Mo3InO9 in P6mm by GGA-PBEsol -> net moment 0.04 μB per atom
TiCo5 in F-43m by mBEEF (remark: doubtful) -> net moment 1.16 μB per atom
Cs2VCl5Br in I4mm by HSE -> net moment 0.11 μB per atom
ordered Co3Al0.5Ga0.5 in P4/mmm, +1.5% (110) biaxial strain by rMS-RPBEl -> net moment 1.10 μB per atom
Mn3Co4Al in Cmmm, Cmmm order with 42% unlike pairs by BEEF-vdW -> net moment 1.50 μB per atom
MnCrP2 in P63/mmc by HSE -> net moment 1.75 μB per atom
Pt4Co4Al in I4/mmm by GGA-PBEsol -> net moment 0.85 μB per atom
Ca2MnO3 in Immm, uniaxial strain ε = +1.2% along [010] by HSE -> net moment 0.00 μB per atom
ZrV2SiC4 in P3m1, using the ZrMo2SiC4 cell parameters by MS2 -> net moment 0.24 μB per atom
beta-RbCrCl3 by MS-B86bl -> net moment 0.80 μB per atom
SrVF6 in R-3m, using the BaVF6 cell parameters by GGA-PBEsol -> net moment 0.12 μB per atom
VSn2Se6 in C2/m, +3% uniaxial strain along [010] by N12-SX (remark: doubtful: the k-mesh, or the interpolation on it, may be too coarse) -> net moment 0.13 μB per atom